Calculated properties

[r2SCAN meta-GGA] substitutional Cu on the Sc site at the Al₃Sc(111)/Ti(0001) coincidence interface, Γ = 1/0.87 atoms/nm², 1:4 interface supercell, twisted by 0°, Ti lattice strained -1.6% and -1.6% (remark: not checked against measurements; an idealized interface, with no sites tried inside the Ti; the conductor would break within itself first): free-surface segregation energy from a substitutional site in bulk Al3Sc (negative if bound) (solute on the Al3Sc fracture surface) = -0.54 eV